DFT results

## InGaZnO4 with an amorphous structure, H atom (of a hydroxyl; nearest O at 0.975 and 1.82 Å; its O has Ga at 1.97 Å (which has 5 O), In at 2.15 Å (6 O)) at interstitial H (charge -1; as a hydroxyl; nearest metals Zn at 2.2 Å, Zn at 2.3 Å, Ga at 2.4 Å, In at 2.7 Å and In at 3.0 Å)
LAK on r2SCAN geometries results
remark: such values missed their lab check, which had only other elements; a learned potential made the glass; it may ionize in a larger cell; metals trap two of the electrons, and in HSE06 such forms are almost never as stable as charge +1; includes a lasting rearrangement of the glass
quadrupole coupling C_Q of ²H: 0.257 MHz
field-gradient asymmetry η: 0.06

## amorphous mixed oxide of indium, gallium and zinc in the atomic proportions 1:3:2, H atom (neighbours Ga at 1.56 Å (which has 4 O); nearest O at 2.57 and 2.69 Å; H at 2.27 Å) at an O vacancy holding two H (charge 0; as two H on metals; the missing O was bonded to 2 Ga and 1 Zn; nearest metals Ga at 1.9 Å, Ga at 2.0 Å, Zn at 2.2 Å, Ga at 3.1 Å and Ga at 3.2 Å)
HSE06 on r2SCAN geometries results
remark: such values missed their lab check, which had only other elements; a learned potential made the glass
quadrupole coupling C_Q of ²H: 0.076 MHz
field-gradient asymmetry η: 0.15

## amorphous mixed oxide of indium, gallium and zinc in the atomic proportions 4:1:1, H atom (neighbours In at 2.09 Å (which has 5 O), In at 2.18 Å (5 O), In at 2.18 Å (5 O); nearest O at 2.39 and 2.59 Å) at an O vacancy holding two H (charge 0; as two H on metals; the missing O was bonded to 3 In and 1 Ga; nearest metals In at 2.2 Å, In at 2.2 Å, In at 2.2 Å, Ga at 2.3 Å and In at 3.1 Å)
HSE06 on r2SCAN geometries results
remark: such values missed their lab check, which had only other elements; a learned potential made the glass
quadrupole coupling C_Q of ²H: -0.017 MHz
field-gradient asymmetry η: 0.86